Zn5SSe2Te2 in Imm2; PBEsol; volume: 23.9 Å³/atom
SiC₇ in P-43m, cubic; LAK; volume: 6.9 Å³/atom
ordered InP₀.₆Sb₀.₄ in R3m, rhombohedral; PBEsol; volume: 28.9 Å³/atom
intermetallic RuCu₂Al₆ in I4/mmm, tetragonal; vdW-DF-cx; volume: 16.6 Å³/atom